Simulation summary

Crystal & Space group & System & Method & Strain-induced change in total energy [meV/atom] & Mean in-plane stress σ$_∥$ (positive = tensile) [GPa] \\
\hline
HfSe$_2$ & R$\bar{3}$m, rhombohedral & +3% biaxial strain in the (0001) plane, other dimensions held & r2SCAN+D3(BJ) & 19.92 & 3.966 \\
Zr$_3$C$_2$ & P$\bar{3}$m1, trigonal & -0.75% biaxial strain in the (11-20) plane & PET-MAD-S 1.6 (machine-learned potential) & 1.447 & -1.950 \\